Task: estimate the r2SCAN result for Fe3CoPd2 in P4/mmm.
Answer: magnetic moment 1.98 Bohr magnetons per atom

Task: estimate the r2SCAN result for trigonal CdHgZn4S6 (cadmium mercury zinc sulfide) in P3m1, #156.
Answer: theoretical bandgap energy 1.19 eV

Task: estimate the r2SCAN result for trigonal Pb2SiGeC2 in P3m1, #156.
Answer: formation energy 0.77 eV atom⁻¹

Q: What does HSE06+D3(BJ) give for tetragonal HfNI in P4/nmm, #129 (remark: without LO-TO splitting)?
A: The highest phonon wavenumber at q = 0 (without LO–TO splitting) is 723 cm⁻¹.

Task: estimate the BEEF-vdW result for monoclinic LiO8 (lithium oxide) in Cm, #8 (at 6 GPa).
Answer: volume per atom 9.8 Å3/atom

Q: What does PBEsol give for rhombohedral Mg3ZnSn2O8 (magnesium zinc tin oxide) in R-3m, #166?
A: The compression modulus is 154 GPa.

Q: What does evGW@r2SCAN give for monoclinic BaSr3Mg2P4 (barium strontium magnesium phosphide) in Cm, #8?
A: The theoretical bandgap energy is 2.14 eV.

Q: What does PBEsol give for monoclinic ordered Cs0.2K0.8H in C2/m, #12 (biaxial ε_∥ = -1.5%, (001) plane)?
A: The minimum optical phonon frequency ω_min at the Γ point (imaginary modes negative) is 47.04 cm⁻¹, the orientationally averaged electronic relative permittivity ε_r,∞ is 2.998 and the polarization-averaged long-wavelength refractive index is 1.731.

Q: What does PBEsol+DMFT give for trigonal ordered Zr0.5Ti0.5As in P-3m1, #164?
A: The theoretical bandgap energy is 0.00 eV.

Task: estimate the PET-MAD-S 1.6 (machine-learned potential) result for rock-salt ZnO in Fm-3m, #225 (+1.5% strain along [001], no Poisson relaxation).
Answer: ΔE vs. the undeformed cell 1.615 meV per atom and uniaxial stress (tension positive) 3.423 GPa

Task: estimate the GLLB-SC result for orthorhombic Ba3SSe2 in Immm, #71.
Answer: reciprocal of the direction-averaged inverse hole effective mass 0.622 m_e

Q: What does SevenNet-0 (machine-learned potential) give for hexagonal FeCo4Mn intermetallic in P6/mmm, #191?
A: The volume per atom is 11.1 Å3/atom.